Formula  System  Theory  Remark  Shortest W–F bond length, q = +5 [Å]
alpha-CaF2  W interstitial  DD-RSH-CAM  the guest may have taken a host atom's site  1.89